Computed values

Task: estimate the TM result for Sn2In2O5 (P-3m1, no. 164) (remark: doubtful: it includes the strain energy of another functional's geometry).
Answer: enthalpy of formation -1.26 eV per atom